| crystal | space group | theory | remark | energy of formation [eV per atom] |
|---|---|---|---|---|
| rhombohedral Ag6NbSbSe6Te2 | R3m, #160 | SCAN | doubtful: it includes the strain energy of another functional's geometry | -0.2 |